Computed values

| Crystal | Symmetry | Method | Result |
|---|---|---|---|
| CuSe4S2Br2 | P-1, No. 2 | r2SCAN+rVV10 | electron DOS effective mass 6.8 m_0; electron effective density of states (Nc) at room temperature 4.4e+20 cm⁻³; energy of the next same-spin conduction band above the lowest conduction band 1.13 eV; effective mass of a hole (m*h) 3.4 m_0; hole density-of-states effective mass 6.7 m_0; effective density of states for holes at room temperature 4.4e+20 cm⁻³ |
| 3R-molybdenum sulfide selenide | - | r2SCAN+rVV10 | electron DOS effective mass 2.4 m_0; electron effective density of states (Nc) at room temperature 9.1e+19 cm⁻³; E_CB2 − E_CB1 0.77 eV; effective mass of a hole (m*h) 0.83 m_0; hole density-of-states effective mass 0.83 m_0; effective density of states for holes at room temperature 1.9e+19 cm⁻³ |
| KCdICl2 | Cmcm | r2SCAN+rVV10 | electron DOS effective mass 0.42 m_0; electron effective density of states (Nc) at room temperature 6.8e+18 cm⁻³; E_CB2 − E_CB1 1.79 eV; effective mass of a hole (m*h) 3.0 m_0; hole density-of-states effective mass 6.7 m_0; effective density of states for holes at room temperature 4.3e+20 cm⁻³ |
| SrAl2Ge2O8 | P-3, No. 147 | r²SCAN | electron DOS effective mass 0.45 m_0; electron effective density of states (Nc) at room temperature 7.5e+18 cm⁻³; E_CB2 − E_CB1 2.08 eV; effective mass of a hole (m*h) 11 m_0; hole density-of-states effective mass 15 m_0; effective density of states for holes at room temperature 1.4e+21 cm⁻³ |
| Ba2CuUO6 | I4/m, No. 87 | r²SCAN | electron DOS effective mass 28 m_0; electron effective density of states (Nc) at room temperature 3.7e+21 cm⁻³; energy of the next same-spin conduction band above the lowest conduction band 0.03 eV; effective mass of a hole (m*h) 1.5 m_0; hole density-of-states effective mass 4.3 m_0; effective density of states for holes at room temperature 2.2e+20 cm⁻³ |
| NaLiCu2I4 | I-42m | r2SCAN+rVV10 | electron DOS effective mass 0.26 m_0; electron effective density of states (Nc) at room temperature 3.4e+18 cm⁻³; E_CB2 − E_CB1 0.96 eV; effective mass of a hole (m*h) 1.8 m_0; hole density-of-states effective mass 3.8 m_0; effective density of states for holes at room temperature 1.9e+20 cm⁻³ |
| Rb2PtC2 | P-3m1, No. 164 | r²SCAN | electron DOS effective mass 1.0 m_0; electron effective density of states (Nc) at room temperature 2.5e+19 cm⁻³; E_CB2 − E_CB1 0.89 eV; effective mass of a hole (m*h) 0.48 m_0; hole density-of-states effective mass 11 m_0; effective density of states for holes at room temperature 8.9e+20 cm⁻³ |
| Rb3Zn2VF9 | P-3m1, No. 164 | r2SCAN+U | electron DOS effective mass 0.31 m_0; electron effective density of states (Nc) at room temperature 4.4e+18 cm⁻³; energy of the next same-spin conduction band above the lowest conduction band 2.04 eV; separation between the spin-up and spin-down conduction band minima 0.14 eV; hole density-of-states effective mass 39 m_0; effective density of states for holes at room temperature 6.1e+21 cm⁻³ |
| C10H10Cl2N2O2 | P21 | r2SCAN+rVV10 | electron DOS effective mass 9.4 m_0; electron effective density of states (Nc) at room temperature 7.2e+20 cm⁻³; E_CB2 − E_CB1 0.00 eV; effective mass of a hole (m*h) 4.2 m_0; hole density-of-states effective mass 8.9 m_0; effective density of states for holes at room temperature 6.7e+20 cm⁻³ |
| Cu2CdSiSeS3 | Cm | r²SCAN | electron DOS effective mass 0.20 m_0; electron effective density of states (Nc) at room temperature 2.2e+18 cm⁻³; E_CB2 − E_CB1 0.85 eV; effective mass of a hole (m*h) 1.1 m_0; hole density-of-states effective mass 2.0 m_0; effective density of states for holes at room temperature 7.1e+19 cm⁻³ |
| C17H12Cl2FeO | P-1, No. 2 | r2SCAN+rVV10 | electron DOS effective mass 9.3 m_0; electron effective density of states (Nc) at room temperature 7.2e+20 cm⁻³; E_CB2 − E_CB1 0.18 eV; hole density-of-states effective mass 25 m_0; effective density of states for holes at room temperature 3.2e+21 cm⁻³; energy separation between the two highest valence bands 0.00 eV |
| RbNaYF5 | C2/c | r²SCAN | electron DOS effective mass 0.61 m_0; electron effective density of states (Nc) at room temperature 1.2e+19 cm⁻³; E_CB2 − E_CB1 1.84 eV; effective mass of a hole (m*h) 27 m_0; hole density-of-states effective mass 27 m_0; effective density of states for holes at room temperature 3.6e+21 cm⁻³ |
| Cs2Hg2UTe4 | P2/m, No. 10 | r2SCAN+rVV10 | electron DOS effective mass 4.0 m_0; electron effective density of states (Nc) at room temperature 2e+20 cm⁻³; energy of the next same-spin conduction band above the lowest conduction band 0.20 eV; separation between the spin-up and spin-down conduction band minima 0.54 eV; effective mass of a hole (m*h) 1.4 m_0; hole density-of-states effective mass 2.6 m_0 |
| HZO | I41md, No. 109 | r²SCAN | electron DOS effective mass 1.1 m_0; electron effective density of states (Nc) at room temperature 2.7e+19 cm⁻³; E_CB2 − E_CB1 0.15 eV; effective mass of a hole (m*h) 2.0 m_0; hole density-of-states effective mass 9.8 m_0; effective density of states for holes at room temperature 7.7e+20 cm⁻³ |
| AcPuO4(OH)2 | P-1, No. 2 | r²SCAN | electron DOS effective mass 9.1 m_0; electron effective density of states (Nc) at room temperature 6.9e+20 cm⁻³; energy of the next same-spin conduction band above the lowest conduction band 0.05 eV; effective mass of a hole (m*h) 12 m_0; hole density-of-states effective mass 10 m_0; effective density of states for holes at room temperature 8.2e+20 cm⁻³ |
| Li2AgScF6 | R3, No. 146 | r²SCAN | electron DOS effective mass 0.67 m_0; electron effective density of states (Nc) at room temperature 1.4e+19 cm⁻³; E_CB2 − E_CB1 1.11 eV; effective mass of a hole (m*h) 16 m_0; hole density-of-states effective mass 24 m_0; effective density of states for holes at room temperature 2.9e+21 cm⁻³ |
| K2LiCdBr5 | Cmc21 | r2SCAN+rVV10 | electron DOS effective mass 0.42 m_0; electron effective density of states (Nc) at room temperature 6.8e+18 cm⁻³; E_CB2 − E_CB1 0.48 eV; effective mass of a hole (m*h) 3.9 m_0; hole density-of-states effective mass 5.8 m_0; effective density of states for holes at room temperature 3.5e+20 cm⁻³ |
| potassium hexafluoromolybdate(III) | Fm-3m, No. 225 | r2SCAN+U | electron DOS effective mass 0.36 m_0; electron effective density of states (Nc) at room temperature 5.5e+18 cm⁻³; energy of the next same-spin conduction band above the lowest conduction band 1.84 eV; separation between the spin-up and spin-down conduction band minima 0.16 eV; effective mass of a hole (m*h) 20 m_0; hole density-of-states effective mass 24 m_0 |
| CaAg2SiS4 | I222, No. 23 | r²SCAN | electron DOS effective mass 0.32 m_0; electron effective density of states (Nc) at room temperature 4.5e+18 cm⁻³; E_CB2 − E_CB1 0.85 eV; effective mass of a hole (m*h) 0.42 m_0; hole density-of-states effective mass 0.47 m_0; effective density of states for holes at room temperature 8e+18 cm⁻³ |
| K3MnO3 | P21/c, No. 14 | r2SCAN+U | electron DOS effective mass 1.6 m_0; electron effective density of states (Nc) at room temperature 5.3e+19 cm⁻³; energy of the next same-spin conduction band above the lowest conduction band 0.02 eV; effective mass of a hole (m*h) 23 m_0; hole density-of-states effective mass 14 m_0; effective density of states for holes at room temperature 1.4e+21 cm⁻³ |
| Mn2GaCr3O8 | R-3m, No. 166 | r2SCAN+U | electron DOS effective mass 1.3 m_0; electron effective density of states (Nc) at room temperature 3.8e+19 cm⁻³; energy of the next same-spin conduction band above the lowest conduction band 0.17 eV; separation between the spin-up and spin-down conduction band minima 0.20 eV; effective mass of a hole (m*h) 1.5 m_0; hole density-of-states effective mass 1.8 m_0 |
| Na4LiBr5 | R-3m | r2SCAN+rVV10 | electron DOS effective mass 0.33 m_0; electron effective density of states (Nc) at room temperature 4.9e+18 cm⁻³; E_CB2 − E_CB1 0.66 eV; effective mass of a hole (m*h) 3.3 m_0; hole density-of-states effective mass 7.4 m_0; effective density of states for holes at room temperature 5.1e+20 cm⁻³ |
| CsPdCr2O8 | P-3, No. 147 | r²SCAN | electron DOS effective mass 7.0 m_0; electron effective density of states (Nc) at room temperature 4.6e+20 cm⁻³; energy of the next same-spin conduction band above the lowest conduction band 0.15 eV; effective mass of a hole (m*h) 5.3 m_0; hole density-of-states effective mass 7.8 m_0; effective density of states for holes at room temperature 5.5e+20 cm⁻³ |
| K2NaRhCl6 | P-3m1, No. 164 | r2SCAN+rVV10 | electron DOS effective mass 4.2 m_0; electron effective density of states (Nc) at room temperature 2.2e+20 cm⁻³; E_CB2 − E_CB1 0.36 eV; effective mass of a hole (m*h) 5.2 m_0; hole density-of-states effective mass 8.6 m_0; effective density of states for holes at room temperature 6.3e+20 cm⁻³ |